{"formula": "Sc2Hf3Co3Cu2Ge2Sb3", "sg": "R3m", "xc": "r2SCANh", "calculated band gap [eV]": 1.06}
{"formula": "CaRu2O6", "sg": "P-31m", "xc": "DFT-r2SCAN", "calculated band gap [eV]": 1.10}
{"formula": "Ba3In2Ge2Br2", "sg": "P63/mmc", "xc": "r2SCAN+rVV10", "calculated band gap [eV]": 0.00}
{"formula": "BaHgO2", "sg": "P6322", "xc": "DFT-HSE06", "calculated band gap [eV]": 3.79}